DFT results

| compound | method | remark | theoretical band gap (tail states excluded) [eV] |
|---|---|---|---|
| a-S-As (47 at.% As, balance S) | HSE06 | a learned potential made the glass | 2.50 |
| amorphous As18Si12Ge7S63 | HSE06 | a learned potential made the glass | 3.06 |
| a-Se-As-Ge-S (24 at.% As, 24 at.% Ge and 10.4 at.% S, balance Se) | HSE06 | a learned potential made the glass | 2.12 |
| a-As-Te-Ge-Se (27.5 at.% Te, 18 at.% Ge and 13.5 at.% Se, balance As) | r2SCAN+D3 | a learned potential made the glass | 1.19 |
| a-Se-Ge-Si-Te (29 at.% Ge, 10 at.% Si and 9.2 at.% Te, balance Se) | r2SCAN+D3 | a learned potential made the glass | 1.50 |
| amorphous As24Sb11.5Se64.5 | HSE06 | a learned potential made the glass | 1.98 |
| amorphous As24Ge11.5Ga9Se55.5 | HSE06 | a learned potential made the glass | 2.17 |
| a-Te-Se-Si-Ge (27.9 at.% Se, 20 at.% Si and 18 at.% Ge, balance Te) | HSE06 | a learned potential made the glass | 1.77 |
| a-As-S-Sb-Se (26.6 at.% S, 20 at.% Sb and 14.3 at.% Se, balance As) | HSE06 | a learned potential made the glass | 1.92 |
| amorphous Ge23Te69.3Se7.7 | HSE06 | a learned potential made the glass | 1.31 |
| a-Te-Sb-Si (18 at.% Sb and 15 at.% Si, balance Te) | r2SCAN+D3 | a learned potential made the glass | 1.18 |
| a-S-Se-Ge (27.7 at.% Se and 23 at.% Ge, balance S) | HSE06 | a learned potential made the glass | 2.84 |
| a-Te-As-Si-Se (28 at.% As, 13 at.% Si and 6.5 at.% Se, balance Te) | r2SCAN+D3 | a learned potential made the glass | 1.24 |
| amorphous As24Ge24S44.2Se7.8 | r2SCAN+D3 | a learned potential made the glass | 1.86 |
| a-Se-As-Ga (15 at.% As and 6 at.% Ga, balance Se) | r2SCAN+D3 | a learned potential made the glass | 1.55 |
| a-Se-As-Ge (34 at.% As and 11.5 at.% Ge, balance Se) | HSE06 | a learned potential made the glass | 2.21 |